Computed values

compound; symmetry; theory; unit-cell edge length a [angstrom]; length of lattice vector c [angstrom]; crystallographic density D_x [g/cm³]; mean nearest-neighbor separation [angstrom]
Sc₂SiSe; P4/mmm; DFT (r2SCAN); 3.872; 5.447; 4.006; 2.723